Calculated properties

1. orthorhombic Ga3AlSb4 (Amm2), -1% uniaxial strain along [010]: DFT-LDA strain-induced change in total energy 0.793 meV per atom, uniaxial stress σ (positive in tension) -0.870 GPa
2. BiRuO3 (P4mm): rev-vdW-DF2 length of lattice vector a 4.069 Å, c lattice constant 3.879 Å, D_calc 9.259 g/cm³, average nearest-neighbor distance 2.073 Å
3. pyrite PtP2, -1.5% biaxial strain in the (001) plane: r2SCAN meta-GGA (remark: doubtful) CBM effective mass 0.25 mₑ
4. austenite (Fe): DFT (PBE) (remark: not the ground state) bulk modulus 212 GPa [experiment: bulk modulus = 127 GPa (fcc, zero-pressure value from linear pressure fit, synchrotron X-ray diffraction)]